Calculated properties

When Mg2Rh4InGe in #123 is calculated with r2SCAN, the mean imaginary part of the interband dielectric function from 800 to 2500 nm is 23.
When Zr2RhB6 in #55 is calculated with r2SCAN, the mean imaginary part of the interband dielectric function from 800 to 2500 nm is 41.
We ran r2SCAN on LaPtSnSi in #11 and found that its mean imaginary part of the interband dielectric function from 800 to 2500 nm is 20.
When Hf2Pd3Pt3 in #47 is calculated with r2SCAN, the mean imaginary part of the interband dielectric function from 800 to 2500 nm is 7.0.